DFT-r2SCAN gives tetragonal GeSe3Y4 in I4/mmm, tetragonal a hyperbolic bandwidth of 0.00 eV, a CIE 1976 a,b chroma of 2, a L* value of 60, an a* (redness/greenness) of -1, a color coordinate b* of -1 and a minimum plasma energy over polarizations of 3.92 eV. DFT-r2SCAN gives Nb3WTe2S6 in Imm2 a hyperbolic bandwidth of 0.07 eV, a CIE 1976 a,b chroma of 4, a L* value of 66, an a* (redness/greenness) of 2, a color coordinate b* of -4 and a minimum plasma energy over polarizations of 0.68 eV. DFT-r2SCAN gives triclinic Li3Nb4O12V in P1, triclinic a hyperbolic bandwidth of 0.00 eV, a CIE 1976 a,b chroma of 10, a L* value of 42, an a* (redness/greenness) of 10, a color coordinate b* of 0.0 and a minimum plasma energy over polarizations of 0.92 eV. DFT-r2SCAN predicts that rhombohedral Rh3Te8 in R-3, rhombohedral has a hyperbolic bandwidth of 0.13 eV, a CIE 1976 a,b chroma of 3, a L* value of 75.7, an a* (redness/greenness) of 1, a color coordinate b* of -3 and a minimum plasma energy over polarizations of 1.39 eV. DFT-r2SCAN gives trigonal InSbSn in P3m1, trigonal a hyperbolic bandwidth of 0.00 eV, a CIE 1976 a,b chroma of 4, a L* value of 70.2, an a* (redness/greenness) of 4, a color coordinate b* of -1 and a planar-surface α_s of 57 %. DFT-r2SCAN predicts that tetragonal Bi2CaLa2 in I4/mmm, tetragonal has a hyperbolic bandwidth of 0.00 eV, a CIE 1976 a,b chroma of 6, a L* value of 68, an a* (redness/greenness) of -4, a color coordinate b* of -5 and a minimum plasma energy over polarizations of 0.74 eV. DFT-r2SCAN gives Co3Ni5 in P2/m a hyperbolic bandwidth of 0.00 eV, a CIE 1976 a,b chroma of 1, a L* value of 84, an a* (redness/greenness) of 1, a color coordinate b* of -1 and a minimum plasma energy over polarizations of 6.60 eV. DFT-r2SCAN gives orthorhombic Ge4Ni4Sc3 in Immm, orthorhombic a hyperbolic bandwidth of 0.00 eV, a CIE 1976 a,b chroma of 2, a L* value of 76, an a* (redness/greenness) of -1, a color coordinate b* of 1 and a minimum plasma energy over polarizations of 2.11 eV. r²SCAN+rVV10 predicts that tetragonal Hf2NbTc3 in P4/mmm, tetragonal has a hyperbolic bandwidth of 0.00 eV, a CIE 1976 a,b chroma of 6, a L* value of 75, an a* (redness/greenness) of 0.00, a color coordinate b* of -6 and a minimum plasma energy over polarizations of 5.93 eV. DFT-r2SCAN predicts that Zr4GeC3 in P63/mmc has a hyperbolic bandwidth of 0.00 eV, a CIE 1976 a,b chroma of 3, a L* value of 75, an a* (redness/greenness) of 2, a color coordinate b* of 2 and a minimum plasma energy over polarizations of 3.86 eV. DFT-r2SCAN predicts that tetragonal Al8Cr4Tm in I4/mmm, tetragonal has a hyperbolic bandwidth of 0.00 eV, a CIE 1976 a,b chroma of 5, a L* value of 76.7, an a* (redness/greenness) of 2, a color coordinate b* of -5 and a minimum plasma energy over polarizations of 1.58 eV. r²SCAN+rVV10 gives hexagonal GePdSc in P-62m, hexagonal a hyperbolic bandwidth of 0.00 eV, a CIE 1976 a,b chroma of 4, a L* value of 73, an a* (redness/greenness) of 3, a color coordinate b* of 2 and a minimum plasma energy over polarizations of 3.09 eV.